BiGaO2(CO3) (space group Cmcm) was studied in r2SCAN+rVV10, where its magnetic moment equals 0.00 μB/atom.

Within r2SCAN meta-GGA, PtAu2MoO6 (space group C2/c) (nonmagnetic calculation) is found to have a density of 8.50 g/cm³ and a cohesive energy of 4.47 eV/atom.

ScTh2PN2S (space group R3m) was studied in HSE06 hybrid DFT, where its calculated least direct gap equals 2.30 eV.

Sc2Cr3Ge4 (space group Pnma) (double counting: fixed, bands: pbesol, kelvin: 600) was studied in PBEsol+DMFT at 600 K with a fixed double counting, paramagnetic, where its paramagnet's gap by DMFT equals 0.0 eV, its mass enhancement by DMFT equals 1.52, its electronic heat capacity coefficient γ by DMFT, per formula unit equals 14.4 mJ/(mol K²), its paramagnet's largest lasting local moment along one axis by DMFT equals 0.56 μB and its largest instantaneous local moment along one axis by DMFT equals 2.14 μB.

La2SiO4 (space group P-1) was studied in r2SCAN meta-GGA, where its largest atomic moment equals 0.17 μB, its magnetisation equals 0.00 T and its lead of parallel spins over the best other order equals -10 meV per magnetic atom.

Ac4NiMn3O12 (space group R-3) (transition: Curie) was studied in r2SCAN+U linear response, where its mean-field Curie temperature by linear response equals 699 K, its Curie-Weiss temperature by linear response equals 697 K, its magnon bandwidth by linear response equals 230 meV and its spin-wave stiffness by linear response equals 239 meV Å².

CuV2Se4 (space group Fd-3m) (double counting: fixed, bands: r2scan, kelvin: 600) was studied in r2SCAN+DMFT at 600 K with a fixed double counting, where its magnetic ions' share of the states at the poorer edge of the gap by DMFT, taken as 0 if there is no gap or a wide band sets it equals 0.00 %.

Y3MnO6 (space group P2_1/c) was studied in r2SCAN+U, where its formation energy equals -3.39 eV/atom.

A (100)-oriented surface of KCo3Ru4O12 (space group Im-3) was studied in r2SCAN meta-GGA, where its surface energy equals 1.46 J/m2.

Within r2SCAN+U, VOF (space group P212121) is found to have a magnetic moment of 0.67 μB/atom.

MnFe2N3 (space group Imm2) was studied in r2SCAN meta-GGA, where its bulk modulus equals 159 GPa.

Within r2SCAN+U, CaAgCoF6 (space group Pca21) is found to have a formation energy of -2.65 eV/atom.

Within r2SCAN+rVV10, HgBeO2 (space group Pna21) is found to have a calculated band gap of 0.63 eV.

The (110) surface of B2 MnZn (space group Pm-3m) was studied in r2SCAN meta-GGA, where its surface energy equals 1.49 J/m2.

Within SCAN, Na26Al2P6Te7 (space group P-3) is found to have a volume of 27.1 Å³/atom.

HfNiSi (space group Pnma) was studied in r2SCAN meta-GGA, where its density equals 10.18 g/cm³, its energy above competing phases equals -44 meV/atom, its cohesive energy equals 6.14 eV/atom and its states at Fermi level equals 0.12 per eV per atom.

Within r2SCAN meta-GGA, the (10-11) surface of FeIr2B (space group P63/mmc) is found to have a surface energy of 2.24 J/m2.

In3B4 (space group Pmmm) was studied in r2SCAN meta-GGA, where its calculated band gap equals 0.00 eV.

CaO was studied in diffusion Monte Carlo on cohesion (with LDA's fixed nodes, against r2SCAN), where its correction by diffusion Monte Carlo to the cohesive energy equals -0.19 eV per atom.

Within r2SCAN+rVV10, a (111)-oriented surface of Cu3HgS8 (space group C2/m) is found to have a work function of 5.16 eV.

Within r2SCAN meta-GGA, BaCO3 (space group P-6c2) is found to have a density of 3.56 g/cm³, an energy above competing phases of 158 meV/atom and a cohesive energy of 5.93 eV/atom. In experiments on BaCO3 (witherite, Pnma), the density is 4.29 g/cm³.

Dy2Mn3Co7 (space group R3m) was studied in r2SCAN meta-GGA, where its density equals 8.79 g/cm³, its energy above competing phases equals 13 meV/atom and its states at Fermi level equals 0.35 per eV per atom.

TiAg4 (space group I4/m) was studied in r2SCAN meta-GGA, where its largest atomic moment equals 1.01 μB, its magnetisation equals 0.00 T, its size of the spin polarisation at Fermi level equals 0.00 % and its lead of parallel spins over the best other order equals -65 meV per magnetic atom.

TaWTe5 (space group P2_1/m) (nonmagnetic calculation) was studied in r2SCAN+rVV10, where its calculated band gap equals 0.00 eV.

Be7C2N2 (space group P-4m2) was studied in diffusion Monte Carlo on cohesion (with LDA's fixed nodes), where its cohesive energy by diffusion Monte Carlo equals 5.04 eV per atom.

Ca6La2NiMn3Ge4O24 (space group R-3) was studied in r2SCAN meta-GGA, where its density equals 5.49 g/cm³, its energy above competing phases equals 56 meV/atom and its cohesive energy equals 5.54 eV/atom.

CrFeNi2 (space group C2/m) was studied in r2SCAN meta-GGA, where its largest atomic moment equals 3.21 μB, its magnetisation equals 1.15 T and its size of the spin polarisation at Fermi level equals 32 %.

MnFeXeF8 (space group P2/m) was studied in r2SCAN+rVV10, where its shear modulus equals 11 GPa and its Young's modulus equals 28 GPa.

Er8Mn7O24 (space group P-1) was studied in r2SCAN+U, where its formation energy equals -3.07 eV/atom.

Cs4SnTe4 (space group I-42m) (temperature: 300, carriers: electrons, doping: 19) was studied in r2SCAN meta-GGA, where its electronic permittivity, as AMSET was given it equals 4.1.

Fe2Al3Si (space group Fd-3m) was studied in r2SCAN meta-GGA, where its largest atomic moment equals 1.27 μB, its magnetisation equals 0.00 T, its size of the spin polarisation at Fermi level equals 0.00 % and its lead of parallel spins over the best other order equals -39 meV per magnetic atom.

Ca2FeCuAs2 (space group P-6m2) was studied in r2SCAN meta-GGA, where its largest atomic moment equals 2.62 μB, its magnetisation equals 0.00 T, its size of the spin polarisation at Fermi level equals 0.00 % and its lead of parallel spins over the best other order equals -128 meV per magnetic atom.